According to DFT-r2SCAN, the O impurity in Pt at T = 700 K has a grain boundary segregation energy for the lowest-energy site of -1.077 eV and a solute-induced volume change ΔV per solute atom of 0.959 Å3.